| formula | space group | system | functional | computed band gap [eV] |
|---|---|---|---|---|
| La2Au3Si | Pmm2 | - | LAK | 0.00 |
| In5AlAs3Bi3 | P3m1 | -2% uniaxial deformation along [11-20] | HSE06 | 0.00 |
| RuRh3 | P6_3/mmc | - | HSE06 | 0.00 |
| WN | P-62m | with the lattice vectors of TaN | HISS | 0.00 |
| Sr2CaIn3Bi6 | C2/m | +4.5% shear strain between [001] and [010] | HISS+SOC | 0.00 |
| CaInGe | C2/m | - | r2SCAN+D3(BJ) | 0.00 |
| Pb4SnSTe4 | R3m | - | r2SCAN | 0.74 |
| CdHgSeTe | I2_12_12_1 | - | HSE06 | 0.56 |
| Hf3Ta3Sn2 | R32 | - | HSE06 | 0.00 |
| cubic RbMgCl3 | - | (110)-plane biaxial strain: +1%, cell clamped out of plane | r2SCAN | 5.05 |
| AcScTeO6 | P312 | - | HSE06 | 4.88 |
| Zn2SSe | Pmn2_1 | - | r2SCAN | 2.13 |